First-principles data

r2SCAN ΔSCF on r2SCAN+rVV10 geometries run on TiN(111) slab capped by a complete O plane in place of the next N plane, with one O–H bond per three capping O atoms, C atom (in C2H6In; bonded to 3 H and In; one of 2 alike) of the adsorbed product of the step O-H* + InMe3 → O-InMe2* + CH4, at a coverage of 1.08/nm² (remark: not checked against measurements; an idealized termination; the product may have lower forms; the hole is probably overscreened in this small cell) finished: core-level C 1s binding-energy shift (relative to C bonded to 3 H and In in gaseous InMe3, after adding the adsorbate-free surface's work function) = -1.43 eV, final-state (screening) part of the C 1s shift (relative to C bonded to 3 H and In in gaseous InMe3, after adding the adsorbate-free surface's work function) = -1.47 eV
r2SCAN ΔSCF on r2SCAN+rVV10 geometries run on AlN(10-10) with one NH2 adsorbed at each top-layer Al site and one H at each top-layer N site, C atom (in C6H18N3Sn; bonded to 3 H and N; one of 6 alike) of the adsorbed product of the step N-H* + Sn(NMe2)4 → N-Sn(NMe2)3* + HNMe2, at a coverage of 1.08/nm² (remark: not checked against measurements; the product may have lower forms) finished: core-level C 1s binding-energy shift (relative to C bonded to 3 H and N in gaseous Sn(NMe2)4) = -1.67 eV, initial-state part of the C 1s shift (relative to C bonded to 3 H and N in gaseous Sn(NMe2)4) = -0.66 eV, final-state (screening) part of the C 1s shift (relative to C bonded to 3 H and N in gaseous Sn(NMe2)4) = -1.01 eV
HSE06 ΔSCF on r2SCAN+rVV10 geometries run on hydroxylated α-Al2O3(0001) slab carrying 15.3 bridging OH groups per square nanometer of surface, C atom (in C12H29N3Ta; bonded to 3 H and C; one of 7 alike) of the adsorbed product of the step O-H* + Ta(NtBu)(NEt2)3 → O-Ta(NtBu)(NEt2)2* + HNEt2, at a coverage of 0.73/nm² (remark: not checked against measurements; the product may have lower forms) finished: core-level C 1s binding-energy shift (relative to C bonded to 3 H and C in gaseous Ta(NtBu)(NEt2)3, C-C 1.53 Å) = -0.99 eV
PBEsol ΔSCF on r2SCAN+rVV10 geometries run on a-HfO2 with F coverage of 6.7 nm⁻², C atom (bonded to 3 H and C) of intact adsorbed EtOH, at a coverage of 0.84/nm² (remark: not checked against measurements; one small patch, and a learned potential made the glass; the surface is metastable, as it has a lower form; a bond of the surface opens) finished: core-level C 1s binding-energy shift (relative to C bonded to 3 H and C in gaseous EtOH) = 0.04 eV
HSE06 ΔSCF on r2SCAN+rVV10 geometries run on Si(110):H with a single H on every topmost Si atom, C atom (in CH3O2; bonded to 2 H and 2 O) of reacted HCOOH (turned into CH3O2 (with H from the slab, on Si)), at a coverage of 0.80/nm² (remark: not checked against measurements; other products may be lower) finished: core-level C 1s binding-energy shift (relative to C bonded to H and 2 O in gaseous HCOOH) = -3.24 eV
HSE06 ΔSCF on r2SCAN+rVV10 geometries run on pristine β-Si3N4(0001), C atom (in C2H5Ga; bonded to 3 H and C) of reacted GaEt3 (split into C2H5Ga (on N) and 2 × C2H5 (on Si)), at a coverage of 0.67/nm² (remark: not checked against measurements; the surface is metastable, as it has a lower form; other products may be lower) finished: core-level C 1s binding-energy shift (relative to C bonded to 3 H and C in gaseous GaEt3) = 1.00 eV
HSE06 ΔSCF on r2SCAN+rVV10 geometries run on α-cristobalite SiO2(101) with 4.9 single silanols per nm², C atom (in a molecule with no bond to the surface; bonded to 3 H and C; one of 3 alike) of intact adsorbed (2,4-dimethylpentadienyl)(ethylcyclopentadienyl)ruthenium, coverage 0.61 per nm² (remark: not checked against measurements) finished: core-level C 1s binding-energy shift (relative to C bonded to 3 H and C in gaseous Ru(EtCp)(dmpd), C-C 1.50 Å) = -0.04 eV
HSE06 ΔSCF on r2SCAN+rVV10 geometries run on clean anatase-TiO2(101) slab, C atom (bonded to 3 H and Si; one of 3 alike) of intact adsorbed SiHMe3, at a coverage of 0.86/nm² (remark: not checked against measurements) finished: core-level C 1s binding-energy shift (relative to C bonded to 3 H and Si in gaseous SiHMe3) = -0.21 eV
r2SCAN ΔSCF on r2SCAN+rVV10 geometries run on adsorbate-free Ge(100) with buckled Ge-Ge dimers in a p(2×2) arrangement, C atom (bonded to 3 H and N; one of 8 alike) of intact adsorbed Ti(NMe2)4, at a coverage of 0.78/nm² (remark: not checked against measurements) finished: core-level C 1s binding-energy shift (relative to C bonded to 3 H and N in gaseous Ti(NMe2)4, a mean over 8 such atoms) = -0.10 eV, initial-state part of the C 1s shift (relative to C bonded to 3 H and N in gaseous Ti(NMe2)4, a mean over 8 such atoms) = 1.46 eV, final-state (screening) part of the C 1s shift (relative to C bonded to 3 H and N in gaseous Ti(NMe2)4, a mean over 8 such atoms) = -1.56 eV
HSE06 ΔSCF on r2SCAN+rVV10 geometries run on hydroxylated monoclinic ZrO2 (-111) facet with 4.5 μ-OH groups per nm², C atom (in C5H7O2; bonded to O and 2 C; one of 2 alike) of reacted acetylacetone (enol) (split into C5H7O2 (on Zr) and H (on O)), at a coverage of 0.75/nm² (remark: not checked against measurements; other products may be lower; less sure, as electrons probably drifted into a level that the hole pulls down) finished: core-level C 1s binding-energy shift (relative to C bonded to O and 2 C in gaseous Hacac, C-O 1.25 Å, C-C 1.43 to 1.50 Å) = -1.09 eV
PBEsol ΔSCF on r2SCAN+rVV10 geometries run on a-InGaZnO4 with OH coverage of 6.9 nm⁻², C atom (bonded to N and 3 C; C-N 1.47 Å, C-C 1.53 Å) of intact adsorbed SiH2(NHtBu)2, at a coverage of 0.43/nm² (remark: not checked against measurements; one small patch, and a learned potential made the glass; the surface is metastable, as it has a lower form; a bond of the surface opens) finished: core-level C 1s binding-energy shift (relative to C bonded to N and 3 C in gaseous SiH2(NHtBu)2) = -0.90 eV
PBEsol ΔSCF on r2SCAN+rVV10 geometries run on clean Cu2O(111), C atom (in C2H5; bonded to 2 H and C, and to O of the surface) of reacted GaEt3 (split into C4H10Ga (on O) and C2H5CuO (with CuO from the slab, with no bond to the surface)), at a coverage of 0.81/nm² (remark: not checked against measurements; another termination may be more stable; the surface is metastable, as it has a lower form; includes a rearrangement of the slab; other products may be lower) finished: core-level C 1s binding-energy shift (relative to C bonded to 2 H, C and Ga in gaseous GaEt3) = 1.33 eV
RPBE ΔSCF on r2SCAN+rVV10 geometries run on clean W(110) surface, C atom (in C8H23N4Zr; bonded to H and N, and to 3 W of the surface) of reacted Zr(NMe2)4 (split into C8H23N4Zr (on W) and H (on W)), at a coverage of 0.88/nm² (remark: not checked against measurements; other products may be lower) finished: core-level C 1s binding-energy shift (relative to C bonded to 3 H and N in gaseous Zr(NMe2)4, a mean over 8 such atoms, after adding the adsorbate-free surface's work function) = -1.78 eV
RPBE ΔSCF on r2SCAN+rVV10 geometries run on 0.5 ML O(3-fold hollow)/Mo(110)-(2×1), C atom (in C8H21N2Si; bonded to 3 H and C; one of 4 alike) of reacted SiH2(NEt2)2 (split into C8H21N2Si (on O) and H (on Mo)), at a coverage of 0.55/nm² (remark: not checked against measurements; other products may be lower; the hole is probably overscreened in this small cell) finished: core-level C 1s binding-energy shift (relative to C bonded to 3 H and C in gaseous SiH2(NEt2)2, after adding the adsorbate-free surface's work function) = -0.07 eV
HSE06 ΔSCF run on atomistic model 4 of SiO2 on the basal planes of 4H-SiC, C atom (bonded to 1 C at 1.64 Å and 3 Si at 1.90 to 1.92 Å; 3.2 Å from the defect's centre; 1.3 Å into the 4H-SiC from the interface at the Si face (0001) of 4H-SiC) at a regular C-C bond with added 2 H (charge +2; 0.1 Å into the 4H-SiC from the interface at the Si face (0001) of 4H-SiC) in a stack (remark: atoms' shifts narrowly missed their lab check; one small model of the interface; a bond of the stack has broken; the named bond stays whole, and another breaks) finished: core-level C 1s binding-energy shift (relative to the mean line inside the 4H-SiC without the defect) = 1.44 eV
PBEsol ΔSCF on r2SCAN+rVV10 geometries run on clean Cu(100) surface, C atom (bonded to 3 H and C) of intact adsorbed acetic acid, at a coverage of 0.99/nm² (remark: not checked against measurements; the hole is probably overscreened in this small cell; a charge-transfer final state, so the main line may lie higher) finished: core-level C 1s binding-energy shift (relative to C bonded to 3 H and C in gaseous AcOH, after adding the adsorbate-free surface's work function) = -0.68 eV
PBEsol ΔSCF on r2SCAN+rVV10 geometries run on clean Pd(111) surface, C atom (bonded to 3 H and N; one of 2 alike) of intact adsorbed SiMe3(NMe2), at a coverage of 0.95/nm² (remark: not checked against measurements) finished: core-level C 1s binding-energy shift (relative to C bonded to 3 H and N in gaseous SiMe3(NMe2), after adding the adsorbate-free surface's work function) = -0.72 eV
HSE06 ΔSCF on r2SCAN+rVV10 geometries run on Si0.5Ge0.5(100), with OH on each dimer's Si and H on its Ge, on alternate sides of the row, C atom (in CO; bonded to O, and to Si and Ge of the surface) of reacted CO (inserted into a surface Ge-Si bond), coverage 0.82 per nm² (remark: not checked against measurements; one random arrangement of the alloy; other products may be lower; less sure, as electrons probably drifted into a level that the hole pulls down) finished: core-level C 1s binding-energy shift (relative to C bonded to O in gaseous CO) = -6.41 eV
RPBE ΔSCF on r2SCAN+rVV10 geometries run on bare Al(111), C atom (in C6MoO5; bonded to O and Mo; one of 5 alike) of reacted Mo(CO)6 (split into C6MoO5 (on Al) and O (on Al)), coverage 0.91 per nm² (remark: not checked against measurements; other products may be lower) finished: core-level C 1s binding-energy shift (relative to C bonded to O and Mo in gaseous hexacarbonylmolybdenum, after adding the adsorbate-free surface's work function) = -3.15 eV
PBEsol ΔSCF on r2SCAN+rVV10 geometries run on SnO2(110) (rutile), hydroxylated, with 4.7 terminal OH/nm² and 4.7 bridging OH/nm², C atom (in C4H10Ga; bonded to 3 H and C; one of 2 alike) of the adsorbed product of the step O-H* + GaEt3 → O-GaEt2* + C2H6, at a coverage of 0.78/nm² (remark: not checked against measurements; the product may have lower forms) finished: core-level C 1s binding-energy shift (relative to C bonded to 3 H and C in gaseous GaEt3) = -0.91 eV
r2SCAN ΔSCF on r2SCAN+rVV10 geometries run on hydroxylated wurtzite ZnO(10-10) with 3.0 terminal OH, 3.0 bridging OH and 3.0 H2O per nm², C atom (in C2H5Zn; bonded to 3 H and C) of the adsorbed product of the step O-H* + ZnEt2 → O-ZnEt* + C2H6, at a coverage of 0.75/nm² (remark: not checked against measurements; the product may have lower forms) finished: core-level C 1s binding-energy shift (relative to C bonded to 3 H and C in gaseous ZnEt2) = -0.96 eV, initial-state part of the C 1s shift (relative to C bonded to 3 H and C in gaseous ZnEt2) = -0.03 eV, final-state (screening) part of the C 1s shift (relative to C bonded to 3 H and C in gaseous ZnEt2) = -0.93 eV
RPBE ΔSCF on r2SCAN+rVV10 geometries run on Ru(0001)-(2×2) with 0.25 ML of O in hcp sites, C atom (bonded to 3 H and C; 2.8 Å above the adsorbate-free surface's top heavy atom; one of 2 alike) of intact adsorbed Mo(NtBu)2(NMe2)2, at a coverage of 0.57/nm² (remark: not checked against measurements) finished: core-level C 1s binding-energy shift (relative to C bonded to 3 H and C in gaseous Mo(NtBu)2(NMe2)2, after adding the adsorbate-free surface's work function) = -0.29 eV
PBEsol ΔSCF on r2SCAN+rVV10 geometries run on p(2×2)-O/Ir(111) (0.25 ML, fcc hollow), C atom (bonded to H and 2 C, and to Ir of the surface) of intact adsorbed (1,3-cyclohexadiene)(methylcyclopentadienyl)iridium, at a coverage of 0.98/nm² (remark: not checked against measurements; partly dissociated, with a bond stretched by over 18%; a bond of the surface opens) finished: core-level C 1s binding-energy shift (relative to C bonded to H, 2 C and Ir in gaseous Ir(MeCp)(chd), 1.42, 1.43 and 2.27 Å from its heavy neighbours, after adding the adsorbate-free surface's work function) = -0.93 eV
HSE06 ΔSCF on r2SCAN+rVV10 geometries run on bare MgO(100), C atom (bonded to 3 H and C; one of 6 alike) of intact adsorbed SiH2(NHtBu)2, coverage 0.71 per nm² (remark: not checked against measurements) finished: core-level C 1s binding-energy shift (relative to C bonded to 3 H and C in gaseous SiH2(NHtBu)2) = -0.85 eV
r2SCAN ΔSCF on r2SCAN+rVV10 geometries run on hydroxylated hexagonal La2O3(0001), with 10.0 OH per nm², C atom (in C9H24HfN3; bonded to 3 H and C; one of 3 alike) of the adsorbed product of the step O-H* + Hf(NEtMe)4 → O-Hf(NEtMe)3* + HNEtMe, coverage 0.83 per nm² (remark: not checked against measurements; one of several forms of this termination; the surface is metastable, as it has a lower form; the product may have lower forms; a little less sure, as it converged slowly) finished: core-level C 1s binding-energy shift (relative to C bonded to 3 H and C in gaseous Hf(NEtMe)4) = -1.25 eV, final-state (screening) part of the C 1s shift (relative to C bonded to 3 H and C in gaseous Hf(NEtMe)4) = -0.80 eV
PBEsol ΔSCF on r2SCAN+rVV10 geometries run on clean Ta(110) surface, C atom (in C2H5Al; bonded to 2 H and Al, and to 3 Ta of the surface) of reacted AlMe3 (split into C2H5Al (on Ta), H (on Ta) and CH3 (on Ta)), at a coverage of 0.81/nm² (remark: not checked against measurements; other products may be lower) finished: core-level C 1s binding-energy shift (relative to C bonded to 3 H and Al in gaseous AlMe3, after adding the adsorbate-free surface's work function) = -1.01 eV
PBEsol ΔSCF on r2SCAN+rVV10 geometries run on p(2×2)-O/Pt(111) (0.25 ML, fcc hollow), C atom (in C5H5; bonded to H and 2 C; one of 2 alike) of the adsorbed product of the step RuCp2 → Ru(C5H5)* + C5H5*, at a coverage of 0.94/nm² (remark: not checked against measurements; the program warned about the relaxation's electronic state; the product may have lower forms) finished: core-level C 1s binding-energy shift (relative to C bonded to H, 2 C and Ru in gaseous RuCp2, after adding the adsorbate-free surface's work function) = -0.81 eV
CCSD(T) with a fixed core hole on r2SCAN+rVV10 geometries run on gaseous ethanethiol (EtSH), C atom (bonded to 3 H and C), isolated molecule finished: core-level C 1s binding-energy shift (relative to C bonded to 4 H in gaseous CH4) = 0.05 eV
HSE06 ΔSCF on r2SCAN+rVV10 geometries run on hydroxylated β-Ga2O3(010), with 5.8 terminal OH and 5.8 bridging OH per nm², C atom (in C2H6GaO; bonded to 3 H and O) of the adsorbed product of the step O-GaMe2* + N2O → O-GaMe(OMe)* + N2 (earlier: GaMe3 binds at O-H and loses Me as CH4), coverage 0.73 per nm² (remark: not checked against measurements; the product may have lower forms) finished: core-level C 1s binding-energy shift (relative to C bonded to 3 H and Ga in gaseous GaMe3) = 1.80 eV
PBEsol ΔSCF on r2SCAN+rVV10 geometries run on bare Co(0001), C atom (in CH3; bonded to 3 H, and to 3 Co of the surface) of reacted AlHMe2 (split into CH3Al (on Co), H (on Co) and CH3 (on Co)), coverage 1.19 per nm² (remark: not checked against measurements; other products may be lower) finished: core-level C 1s binding-energy shift (relative to C bonded to 3 H and Al in gaseous AlHMe2, after adding the adsorbate-free surface's work function) = -0.70 eV